According to r²SCAN+U, Fe$_2$P$_3$O$_{12}$ [R$\bar{3}$c, rhombohedral] has a volume of 14 Å³ per atom.